Al1 Mo1 Ni1 W1 (F-43m, #216)
functional: BEEF-vdW
density of states within about 0.2 eV of the Fermi level: 0.846 states/eV per atom
mean Fermi velocity: 3.044 10⁵ m/s